monoclinic vanadium pentoxide (V2O5) (space group C2/m, No. 12), 300 K by r²SCAN+rVV10 -> median free path (heat carriers) 24 nm, median speed (heat carriers) 3.5 km/s, median lifetime (heat carriers) 6.3 ps
orthorhombic lithium trisilicate (Li2Si3O7) (space group Pbcm, No. 57) by r2SCAN meta-GGA -> vibrational free energy (50 K) 98 meV/atom, vibrational free energy (100 K) 98 meV/atom, vibrational free energy (200 K) 92 meV/atom, vibrational free energy (298 K) 81 meV/atom, vibrational free energy (600 K) 17 meV/atom, vibrational free energy (1000 K) -118 meV/atom
orthorhombic VLa3O6 (space group Cmc21, No. 36) by r²SCAN+U and HSE06 (remark: signs depend on the cell's orientation) -> piezoelectric strain coefficient (d15) 4.7 pC/N, piezoelectric strain coefficient (d24) -1.8 pC/N, piezoelectric strain coefficient (d31) -1.2 pC/N, piezoelectric strain coefficient (d32) -2.4 pC/N, piezoelectric strain coefficient (d33) 1.6 pC/N
triclinic In3ZnAsSe4 (space group P1, No. 1) by HSE06 hybrid DFT -> electronic permittivity 7.19, refractive index 2.68, birefringence 0.026, reflectance below the gap 0.209, electronic polarisability 39.5 Å³ per formula unit
triclinic copper tungstate (CuWO4) (space group P-1, No. 2) by r2SCAN meta-GGA -> vibrational free energy (50 K) 71 meV/atom, vibrational free energy (100 K) 69 meV/atom, vibrational free energy (200 K) 59 meV/atom, vibrational free energy (298 K) 42 meV/atom, vibrational free energy (600 K) -46 meV/atom, vibrational free energy (1000 K) -217 meV/atom
monoclinic Rb3Sn2S2O8Cl3 (space group C2/m, No. 12) by r2SCAN meta-GGA -> rms displacement along one axis at 298 K (Rb) 0.164 Å, rms displacement along one axis at 298 K (Sn) 0.151 Å, rms displacement along one axis at 298 K (S) 0.127 Å, rms displacement along one axis at 298 K (Cl) 0.193 Å, rms displacement along one axis at 298 K (O) 0.158 Å
cubic IrSrP (space group P213, No. 198) by r2SCAN meta-GGA -> electron phonon coupling lambda 0.25, three lowest branches share of lambda 15 %, superconducting temperature 0.00 K, superconducting temperature anisotropic 0.00 K, Sommerfeld coefficient with phonon enhancement 1.8 mJ/(K² mol of formula units), states of both spins at Fermi level 0.21 per eV per atom
tetragonal BeSiSb2 (space group I-42d, No. 122), conduction electrons by r²SCAN+SOC (remark: The undoped crystal's own electrons and holes change the coefficient by 10 μV/K or more up to 10¹⁸ per cm³ at 600 K and up to 10¹⁹ at 900 K, and the second set's often at heavier doping and lower temperature too. Those values, of which some even have their sign reversed, hang on the gap, and on giving electrons and holes the same relaxation time. r2SCAN usually makes a gap too narrow. HSE06 gives these bands a gap of 0.73 eV) -> highest power factor over relaxation time (with a coefficient of at least 100 microvolt per K, 300 K) 5.1 ×10¹⁰ W/(m K² s), highest power factor over relaxation time (with a coefficient of at least 100 microvolt per K, 600 K) 21 ×10¹⁰ W/(m K² s)